BeLiP (P6$_{3}$/mmc) / r2SCAN meta-GGA / energy of formation: -0.65 eV/atom
Mo2Mn2FeCoGa2 (P-4m2) / BEEF-vdW (remark: doubtful: it includes the strain energy of another functional's geometry) / energy of formation: -0.03 eV/atom
Heusler AlCo$_{2}$Nb (Fm$\bar{3}$m) / LAK / energy of formation: -0.42 eV/atom
Ga$_{5}$FeY (P4/mmm) / PET-OMat-S (machine-learned potential) / energy of formation: -0.40 eV/atom
Ta2Cr3Fe (R-3m) / optPBE-vdW (remark: doubtful: it includes the strain energy of another functional's geometry) / energy of formation: -0.09 eV/atom
CoLi$_{4}$N$_{2}$ (Immm) / HSE06 hybrid DFT / energy of formation: -0.41 eV/atom
Al2PbZrO6 (R3), R3 order with 50% unlike pairs / SevenNet-l3i5 (machine-learned potential) / energy of formation: -2.53 eV/atom
Al$_{3}$Ga$_{4}$NP$_{6}$ (R3m) / r2SCAN meta-GGA / energy of formation: -0.56 eV/atom